## Os2ScBC2 (P63/mmc)
r2SCAN results
density: 11.92 g/cm³
energy above competing phases: 250 meV/atom
cohesive energy: 7.04 eV/atom
states at Fermi level: 0.32 per eV per atom